| Formula | Symmetry | Case | Method | Average nearest-neighbor distance [Å] | Slab thickness between the outermost nuclei [Å] | Shortest nearest-neighbor distance [Å] |
|---|---|---|---|---|---|---|
| FeIrPt6 (100) | #139 | thickness t = 3.9 Å | DFT (PBEsol) | 2.597 | 2.044 | 2.498 |
| Ti5MoMn6 (001) | #71 | thickness t = 6.2 Å | DFT (PBEsol) | 2.500 | 4.318 | 2.448 |